First-principles data

With r²SCAN ΔSCF on r²SCAN+rVV10 geometries, we obtain for a surface Al atom (bonded to 5 O and F; 3.2 Å below the surface's top heavy atom; one of 14 alike) of fluorinated α-Al2O3(0001), with 5.1 terminal F and 5.1 bridging F per nm² (remark: its lab check passed, but had no case like this) a core-level Al 2p3/2 binding-energy shift (relative to the substrate's own line) of -0.13 eV, an initial-state part of the Al 2p3/2 shift (relative to the substrate's own line) of -0.31 eV and a final-state (screening) part of the Al 2p3/2 shift (relative to the substrate's own line) of 0.18 eV.